At the r2SCAN-D4 level, Mg(pyrazine)[Pt(CN)4] at −1.1% strain shows a magnitude of the SO2 adsorption energy of 67.7 kJ/mol, a magnitude of the CO2 adsorption energy of 41.0 kJ/mol, a volumetric mass density of 1.72 g/cm^3 and a pore limiting diameter of 4.0 Å.